First-principles data

## half-Heusler LiAlGe(110) covered by rhombohedral NiS(02-21)
r2SCAN+rVV10 results
remark: this method failed a lab check: work of separation
W_sep: 1.46 J m⁻²

## half-Heusler VFeSb(110) covered by trigonal Ge₂Sb₂Te₅(0001)
r2SCAN+rVV10 results
W_sep: 1.18 J m⁻²
shortest film–substrate distance: 2.47 angstrom
interface dipole Δ: 0.27 eV